{"compound": "AlNiTe2Br2", "space_group": "P-1", "method": "SevenNet-l3i5 (machine-learned potential)", "remark": "doubtful: it includes the strain energy of another functional's geometry", "formation energy [eV per atom]": -0.5}